When a Zr_Hf center in HfNb3WC5 (R3m, #160) (1 in 4) is calculated with rev-vdW-DF2 (remark: doubtful: the cells may differ in a second way, such as a distortion that only some of them made, so their differences needn't come from the stated change), the mean density of states in a window of roughly ±0.4 eV centred on EF is 0.335 states/eV per atom.
We ran DFT-r2SCAN on Os substituting for Fe in FeGe2 (I4/mcm) (1 in 8) (remark: doubtful) and found that its substitution energy E_sub is -0.15 eV.
We ran DFT (LDA) on a sheet of Sn4TeS7 (P3m1) (1 layer) and found that its cleavage energy is 0.22 J/m^2.
When a neutral V_La center (5-fold site) in La3NPBi (P2_1/m, #11) (24-atom cell) is calculated with DFT-HSE06, the mean density of states in a window of roughly ±0.4 eV centred on EF is 0.397 states/eV per atom.